With DD-r2SCANH, we obtain for Pb2In2O5 (space group Immm) a theoretical smallest direct gap of 2.525 eV.
Calculations on BaBiCuS<sub>3</sub> (space group Cmcm) with HSE06 yield a theoretical band gap of 2.26 eV.